First-principles data

La₄Te₃SeS₂ [Pm, monoclinic] was studied in r2SCAN+D3(BJ), where its mean Te–neighbor distance (3 nearest neighbors) equals 3.088 Å and its mean Se–neighbor distance (3 nearest neighbors) equals 2.875 Å.
Li₂SrSnTe₂Se₂ [Fmm2, orthorhombic] was studied in r2SCAN, where its mean Te–neighbor distance (3 nearest neighbors) equals 2.754 Å.